bimolecular oxidative-addition reaction between Ru(C6H6)(g) and CH4(g) producing RuH(C6H6)(CH3)(g) by ωB97X-D3(BJ) (ωB97X-V for some structures) (remark: spin-contaminated) → transition-state entropy at 298 K and 1 bar (relative to the separated reactants, singlet path, step 2 of 2) -127.1 J/(mol K), zero-point contribution to the transition-state enthalpy (relative to the separated reactants, singlet path, step 2 of 2) -1.9 kJ/mol
gas-phase silylation Ni(dmap)2 + Si2H6 → Ni(SiH3)(dmap) + SiH3OCH(CH2N(CH3)2)(CH3), dmap: 1-dimethylamino-2-propoxide by ωB97X-D3(BJ) → transition-state entropy at 298 K and 1 bar (relative to the separated reactants, triplet path) -177.1 J/(mol K), zero-point contribution to the transition-state enthalpy (relative to the separated reactants, triplet path) 8.4 kJ/mol
the gas-phase oxygen transfer Ir(CH2CHCH2)(CO)2 + N2O → IrO(CH2CHCH2)(CO)2 + N2 by ωB97X-D3(BJ) → transition-state entropy at 298 K and 1 bar (relative to the separated reactants, singlet path, step 1 of 2) -126.2 J/(mol K), zero-point contribution to the transition-state enthalpy (relative to the separated reactants, singlet path, step 1 of 2) -7.6 kJ/mol
the gas-phase oxygen transfer Cu(acac) + N2O → CuO(acac) + N2, acac: acetylacetonate by ωB97X-D3(BJ) → transition-state entropy at 298 K and 1 bar (relative to the separated reactants, triplet path, step 2 of 2) -128.2 J/(mol K), zero-point contribution to the transition-state enthalpy (relative to the separated reactants, triplet path, step 2 of 2) -7.5 kJ/mol
gas-phase oxygen transfer Ru(cymene) + N2O → RuO(cymene) + N2, cymene: p-cymene by ωB97X-D3(BJ) (ωB97X-V for some structures) → transition-state entropy at 298 K and 1 bar (relative to the separated reactants, triplet path, step 1 of 2) -163.7 J/(mol K), zero-point contribution to the transition-state enthalpy (relative to the separated reactants, triplet path, step 1 of 2) 3.9 kJ/mol